Simulation summary

Within r²SCAN, RbMgCuTe2 [No. 119] is found to have a mean atomic volume of 30 Å^3/atom.

Within PBEsol, Cu3AuMg6 [Amm2] is found to have a N(E) within ~0.2 eV of EF of 0.285 states/eV per atom.

yttrium(III) selenide [No. 206] was studied in MACE-MPA-0 (machine-learned potential), where its mean atomic volume equals 30 Å^3/atom.

Within PBEsol, Ta2FeCu [No. 123] is found to have a net magnetization of 0.2 μB per atom.

Within PBEsol, Y3P2Bi [No. 164] (under 4 GPa pressure) is found to have a mean atomic volume of 23 Å^3/atom.

Lu2CrAlO6 [No. 123] was studied in CHGNet 0.3.0 (machine-learned potential) (remark: not the ground state), where its bulk modulus equals 195 GPa.

Al4GeO4 [No. 36] was studied in HSE06, where its calculated minimum direct energy gap equals 3.545 eV and its median photon energy hν for optical transitions equals 7.146 eV.

HfSnMgN [No. 63] (with the lattice vectors of HfSnZnN) was studied in r2SCAN+rVV10, where its N(E) within ~0.2 eV of EF equals 0.297 states/eV per atom.